First-principles data

Co [P6_3/mmc], B atoms randomly occupying interstitial sites, 3.1 defects per 100 lattice sites, initialized ferromagnetically / DFT (PBEsol) / shortest distance from B to the nearest B: 3.26 Å / shortest distance from B to the nearest Co: 1.86 Å / shortest distance from Co to the nearest Co: 2.27 Å